Computed values

| compound | system | method | remark | result |
|---|---|---|---|---|
| α-cristobalite SiO2(101) with 4.9 single silanols per nm² | reaction O-AlCl2* + H2O → O-AlCl(OH)* + HCl (co-reactant's ligand exchange; following O-H* + AlCl3 → O-AlCl2* + HCl; the grafted Al is bonded to one O and one OH of the surface), 1.63 nm² cell | r2SCAN+rVV10 | not checked against measurements | adsorption energy before reaction (negative if bound) -1.01 eV; overall reaction energy, from separated reactants to separated products 0.22 eV; E_rxn at the most stable site found (separated products vs. separated reactants) 0.12 eV; ΔE_rxn from the separated reactants to the adsorbed products, prior to desorption -0.29 eV; ΔE_des of the gaseous product 0.50 eV |
| (111)-oriented silicon in which every top surface atom carries one H atom | etch step (*Si)3SiH + I(g) → (*Si)3Si• + HI(g) (I• taking H), 1.15 nm² supercell | HSE06-D3(BJ)//r2SCAN+rVV10 with a ωB97M-V cluster correction | not checked against measurements; without the halogen atom's spin-orbit coupling | reactant adsorption energy (negative if bound) -0.27 eV; energy of the separated products relative to the separated reactants 0.25 eV |